Calculated properties

binding of F⁻ to [Ge(H2O)4]²⁺ in water to give [GeF(H2O)2]⁺ and 2 H2O by PBE0-D3(BJ)/SMD//B3LYP-D4 with no outer waters (remark: the same calculation in ωB97M-V/SMD missed its lab check; the method's mean absolute error on like measurements is 10.0 log units) → log10 of the binding constant at 25 °C 28.1
the aqueous equilibrium [Ag(C3H4N2)(OH)] + C3H3N2⁻ ⇌ [Ag(C3H3N2)2]⁻ + H2O, ligand, in any protonation state: pyrazole by r2SCAN-D4/SMD//B3LYP-D4 with 12 explicit outer waters (remark: the same calculation in ωB97M-V/SMD missed its lab check; the method's mean absolute error on like measurements is 2.9 log units) → log10 of the binding constant at 25 °C 5.3